First-principles data

DFT-HSE06 run on Al2Si34C35O in Fmm2 finished: calculated E_gap = 2.10 eV
PBE0 run on BaGeF6 in R-3m finished: ΔEf = -3.25 eV/atom